| formula | space group | case | theory | remark | effective carrier density derived from the magnitude of the averaged Hall coefficient at 295 K [×10²² cm⁻³] | μ_H(295 K) per nm of mean free path [cm²/(V s)] |
|---|---|---|---|---|---|---|
| BaCuP | P63/mmc | r2SCAN structure | PBEsol + Boltzmann transport with a constant mean free path | the same calculation in r2SCAN missed its lab check; the mean Hall coefficient's sign depends on the scattering that is assumed; so anisotropic that a polycrystal's value can lie far from the mean | 0.551 | 1.64 |
| PtSn4 | Ccce | r2SCAN structure, axes c < a < b | PBEsol + Boltzmann transport with a constant mean free path | the same calculation in r2SCAN missed its lab check | 5.43 | 0.514 |
| D8m pentatungsten trisilicide | - | r2SCAN structure | r2SCAN with spin–orbit coupling + Boltzmann transport with a constant mean free path | the same calculation in r2SCAN missed its lab check | 2.07 | 1.79 |
| RbC8 | Fddd | r2SCAN structure, axes a < b < c | HSE06 + Boltzmann transport with a constant mean free path | the same calculation in r2SCAN missed its lab check; so anisotropic that a polycrystal's value can lie far from the mean | 1.77 | 1.55 |